Simulation summary

We ran PBEsol on HSE06 geometries on an aluminum substitutional on zirconium neighboring a nitrogen substitutional on oxygen (Al_Zr–N_O) in monoclinic ZrO₂ (charge +1, spin 1/2, on the O site with 3 Zr at a mean 2.09 Å, about C1 symmetry, nucleus: O with 3 Zr at 2.03 to 2.19 Å, 2.84 Å from the atom with the most spin) (remark: this charge is never the stable one) and found that its ¹⁷O Fermi contact term is -5.84 MHz, its uniaxial hyperfine constant b of the oxygen-17 nucleus (A∥ = a + 2b) is -3.89 MHz, its ¹⁷O CQ is 0.55 MHz and its integrated spin magnetization in the atom's Voronoi volume is 0.024 electrons.
We ran PBEsol on HSE06 geometries on a magnesium substitutional on aluminum neighboring a magnesium substitutional on aluminum (Mg_Al–Mg_Al) in sapphire (Al₂O₃) (charge 0, spin 1, about Ci symmetry, nucleus: O with 4 Al at 1.85 to 2.00 Å, 2.62 Å from the atom with the most spin, mean of 2 alike) and found that its ¹⁷O Fermi contact term is -0.09 MHz, its uniaxial hyperfine constant b of the oxygen-17 nucleus (A∥ = a + 2b) is -2.68 MHz, its ¹⁷O CQ is 1.95 MHz and its integrated spin magnetization in the atom's Voronoi volume is 0.032 electrons.
We ran r2SCAN on HSE06 geometries on Sc on Hf's site next to interstitial H in monoclinic HfO2 in P21/c (charge +1, spin 1/2, about C1 symmetry, nucleus: O with 2 Hf at 2.15 to 2.19 Å and 1 Sc at 2.27 Å, with the most spin) (remark: in a test radical the isotropic part was over 25% off the all-electron value) and found that its ¹⁷O Fermi contact term is -79.1 MHz and its uniaxial hyperfine constant b of the oxygen-17 nucleus (A∥ = a + 2b) is -100 MHz.
When a germanium substitutional on yttrium neighboring hydrogen in an interstitial position (Ge_Y–Hᵢ) in cubic Y₂O₃ (charge +1, spin 1/2, on the Y site with 6 O at a mean 2.28 Å, about C1 symmetry, nucleus: O with 1 Ge at 1.81 Å and 3 Y at 2.33 to 2.53 Å, 1.81 Å from the atom with the most spin) is calculated with HSE (remark: this charge is never the stable one), the ¹⁷O Fermi contact term is -31.1 MHz, the uniaxial hyperfine constant b of the oxygen-17 nucleus (A∥ = a + 2b) is -11.1 MHz, the ¹⁷O CQ is -5.78 MHz, the electric field gradient asymmetry parameter is 0.16, the integrated spin magnetization in the atom's Voronoi volume is 0.065 electrons and the l = 0 projected spin population in the atom's PAW sphere is 0.004 electrons.
We ran HSE on a palladium substitutional on indium (Pd_In) in bixbyite In₂O₃ in Ia-3 (charge 0, spin 1/2, on the In site with 6 O at a mean 2.18 Å, about Ci symmetry, nucleus: O with 1 Pd at 2.06 Å and 3 In at 2.18 to 2.24 Å, 2.06 Å from the atom with the most spin, mean of 2 alike) and found that its ¹⁷O Fermi contact term is -13.1 MHz, its uniaxial hyperfine constant b of the oxygen-17 nucleus (A∥ = a + 2b) is -3.00 MHz, its ¹⁷O CQ is -4.40 MHz, its electric field gradient asymmetry parameter is 0.43, its integrated spin magnetization in the atom's Voronoi volume is 0.014 electrons and its l = 0 projected spin population in the atom's PAW sphere is 0.002 electrons.
When a potassium substitutional on gallium (K_Ga) in β-Ga₂O₃ in C2/m (charge -1, spin 1/2, on the Ga site with 6 O at a mean 2.00 Å, about C1 symmetry, nucleus: O with 2 Ga at 1.91 to 2.08 Å and 1 K at 2.35 Å, with the most spin) is calculated with HSE (remark: this charge is never the stable one), the ¹⁷O Fermi contact term is -62.3 MHz, the uniaxial hyperfine constant b of the oxygen-17 nucleus (A∥ = a + 2b) is -126 MHz, the ¹⁷O CQ is -13.1 MHz, the electric field gradient asymmetry parameter is 0.58, the integrated spin magnetization in the atom's Voronoi volume is 0.832 electrons and the l = 0 projected spin population in the atom's PAW sphere is 0.014 electrons.
When N on O's site next to N on O's site in hexagonal La2O3 in P-3m1 (charge +3, spin 1/2, on the O site with 4 La at a mean 2.39 Å and the O site with 4 La at a mean 2.39 Å, about Ci symmetry, nucleus: O with 4 La at 2.37 to 2.45 Å, 2.86 Å from the atom with the most spin, mean of 2 alike) is calculated with r2SCAN on HSE06 geometries (remark: in a test radical the isotropic part was over 25% off the all-electron value), the ¹⁷O Fermi contact term is -3.66 MHz and the uniaxial hyperfine constant b of the oxygen-17 nucleus (A∥ = a + 2b) is -2.01 MHz.
We ran HSE on a silver substitutional on magnesium (Ag_Mg) in rock-salt MgO (charge 0, spin 1/2, about D4h symmetry, nucleus: O with 5 Mg at 2.09 to 2.13 Å and 1 Ag at 2.14 Å, 2.14 Å from the atom with the most spin, mean of 2 alike) and found that its ¹⁷O Fermi contact term is -55.3 MHz, its uniaxial hyperfine constant b of the oxygen-17 nucleus (A∥ = a + 2b) is -26.4 MHz, its ¹⁷O CQ is -3.95 MHz, its electric field gradient asymmetry parameter is 0.00, its integrated spin magnetization in the atom's Voronoi volume is 0.153 electrons and its l = 0 projected spin population in the atom's PAW sphere is 0.008 electrons.